First-principles data

[PBE+D3(BJ)] Sb₂Se₂Te in R3m: lowest optical phonon at the zone centre (negative if imaginary) = 51.00 cm⁻¹
[DFT (LDA)] AlF3 in Pm-3m (remark: doubtful): lowest optical phonon at the zone centre (negative if imaginary) = 248.3 cm⁻¹
[PET-MAD-S 1.6 (machine-learned potential)] niobium zirconium carbide NbZrC₂ in P4/mmm, lattice parameters set to HfZrC₂ values: lowest optical phonon at the zone centre (negative if imaginary) = 162.9 cm⁻¹
[DFT (PBEsol)] γ-titanium aluminide, ε_biax = -2.4% in the (100) plane: lowest optical phonon at the zone centre (negative if imaginary) = 285.7 cm⁻¹
[DFT (PBEsol)] hafnium niobium carbide HfNbC₂ in P4/mmm: lowest optical phonon at the zone centre (negative if imaginary) = 192.6 cm⁻¹
[MACE-MPA-0 (machine-learned potential)] scandium copper indium oxide ScCu₂InO₄ in C2/m: lowest optical phonon at the zone centre (negative if imaginary) = 80.61 cm⁻¹
[DFT (PBE)] rock-salt NaF in Fm-3m, -2% uniaxial strain along [110]: lowest optical phonon at the zone centre (negative if imaginary) = 217.6 cm⁻¹
[DFT (LDA)] aluminum antimonide in R3̄m, pressure: 4 GPa: lowest optical phonon at the zone centre (negative if imaginary) = 68.20 cm⁻¹
[PBE+D3(BJ)] ordered InSe₀.₅S₀.₅ in P6₃mc, pressure: 4 GPa: lowest optical phonon at the zone centre (negative if imaginary) = 29.18 cm⁻¹
[PET-OMAD-S+D3(BJ) (machine-learned potential)] magnesium zinc sulfide MgZn₂S₃ in P3m1, ε_biax = +2% in the (0001) plane: lowest optical phonon at the zone centre (negative if imaginary) = 58.90 cm⁻¹
[PW91] BiSb in R3m, +4.5% uniaxial strain along [0001]: lowest optical phonon at the zone centre (negative if imaginary) = 99.60 cm⁻¹
[DFT (LDA)] zirconium tin sulfide ZrSnS₄ in P3̄m1: lowest optical phonon at the zone centre (negative if imaginary) = 34.94 cm⁻¹